Computed values

Compound  Symmetry  Theory  Remark  Result  lab value
rhombohedral Sc4Co2IrCu  #166  r²SCAN  -  magnetic moment per atom 0.00 μB/atom  -
AsSe  P212121  r2SCAN+rVV10  -  enthalpy of formation 0.00 eV/atom  As4Se4 (monoclinic, P21/c): formation enthalpy = -154 kJ/mol (298.15 K)
trigonal ScPaTiO6  #163  r2SCAN shifted to the HSE06 gap  -  lowest photon energy with direct absorption coefficient α_dir ≥ 1 μm⁻¹ 4.54 eV; computed onset energy in excess of the band gap Eg 0.21 eV; lowest photon energy with direct absorption coefficient α_dir ≥ 10 μm⁻¹ 4.87 eV; direct contribution to the absorption coefficient at 589 nm 0.00 per μm; ideal solar cell efficiency for a 0.5 μm thick absorber with direct absorption only 0.0 %  -
triclinic RbCl2F7  #2  HSE  -  computed Eg 4.84 eV  -
monoclinic RhAu2Sn4  #12  r²SCAN  -  total DOS at the Fermi energy calculated with SOC 0.36 per eV per atom  -
triclinic CsFe2GeI8  #1  r2SCAN+U+rVV10  -  enthalpy of formation -0.53 eV/atom  -
tetragonal K2IrBr2Cl4  #139  HSE  -  maximum magnitude of the atomic-sphere moment μ(Ir) 0.61 μ_B  -
monoclinic Rb2SrCeTe4  #10  r2SCAN+rVV10 shifted to the HSE06 gap  -  refractive index n for 589 nm light polarised nearly normal to the b–c plane 2.78; n at 589 nm along the indicatrix axis 5° from the crystallographic c axis 2.82; index of refraction for b-polarized light (589 nm) 3.23  -
monoclinic C16H14Cr2O4Se  #15  r2SCAN+rVV10  -  electron occupation of the 3d subshell per chromium atom 5.1; centroid of the occupied Cr 3d PDOS (E_VBM = 0) -1.73 eV; electron occupation of the 1s subshell per hydrogen atom 0.6; centroid of the occupied H 1s PDOS (E_VBM = 0) -6.23 eV; electron occupation of the 2p subshell per carbon atom 2.7; centroid of the occupied C 2p PDOS (E_VBM = 0) -5.43 eV  -
tetragonal Ba2MgAl3Ge4  #115  r²SCAN  -  imaginary dielectric function ε2 (interband only) at 0.5 eV 19; imaginary dielectric function ε2 (interband only) at 0.75 eV 14; imaginary dielectric function ε2 (interband only) at 1 eV 12; imaginary dielectric function ε2 (interband only) at 1.25 eV 12; imaginary dielectric function ε2 (interband only) at 1.5 eV 10; imaginary dielectric function ε2 (interband only) at 2 eV 16  -
orthorhombic Mg2OsH4  #63  HSE  -  computed Eg 2.29 eV  -
trigonal PtRh2Te6  #162  r2SCAN+rVV10  metallic, and in good metals electrons carry most of the heat  K/μ 2.12; compressional wave velocity 3.32 km/s; transverse acoustic velocity 1.78 km/s; average sound speed v_avg 1.99 km/s; ΘD 205 K; minimum lattice thermal conductivity 0.46 W/mK  -